| Formula | Symmetry | System | Theory | Remark | Result |
|---|---|---|---|---|---|
| MnFe₂Ge | F4̄3m | (110)-oriented surface, 6.0 Å film | DFT (r2SCAN) | doubtful | E_vac − EF 4.46 eV |
| HfZr₃Nb | - | (010) slab, about 14 Å thick (on the ordered crystal's own axes) | HSE03 | - | calculated energy gap 0.00 eV |